Calculated properties

[PBEsol] Fe2Pd3Au (P4/mmm): minimum optical phonon frequency ω_min at the Γ point (imaginary modes negative) = 66.05 cm^-1
[SevenNet-0 (machine-learned potential)] MoNi2Cu (P4/mmm) (remark: doubtful: it relaxed to a cell whose proportions differ from the given one's by over 8%): minimum optical phonon frequency ω_min at the Γ point (imaginary modes negative) = 152.1 cm^-1
[PBEsol] La3Te2S (P-3m1): minimum optical phonon frequency ω_min at the Γ point (imaginary modes negative) = 79.68 cm^-1
[PBEsol] MgCd4Se5 (No. 8): minimum optical phonon frequency ω_min at the Γ point (imaginary modes negative) = 38.73 cm^-1
[PET-OMat-S (machine-learned potential)] FeNiZn2 (No. 123): minimum optical phonon frequency ω_min at the Γ point (imaginary modes negative) = 133.1 cm^-1
[CHGNet 0.3.0 (machine-learned potential)] gallium vanadate (No. 63): minimum optical phonon frequency ω_min at the Γ point (imaginary modes negative) = 98.62 cm^-1
[PBEsol] TaNbIn (No. 107): minimum optical phonon frequency ω_min at the Γ point (imaginary modes negative) = 145.0 cm^-1
[SevenNet-0+D3(BJ) (machine-learned potential)] CaAgF4 (I41/a): minimum optical phonon frequency ω_min at the Γ point (imaginary modes negative) = 44.24 cm^-1
[PBEsol] LaRh2Zn5 (No. 71): minimum optical phonon frequency ω_min at the Γ point (imaginary modes negative) = 59.24 cm^-1
[PBEsol] Ti2TaNbC4 (P4mm): minimum optical phonon frequency ω_min at the Γ point (imaginary modes negative) = 145.0 cm^-1
[MACE-MPA-0 (machine-learned potential)] KGeO6I (No. 149): minimum optical phonon frequency ω_min at the Γ point (imaginary modes negative) = 95.66 cm^-1
[PBEsol] Sc4SnBiN2 (No. 187): minimum optical phonon frequency ω_min at the Γ point (imaginary modes negative) = 49.19 cm^-1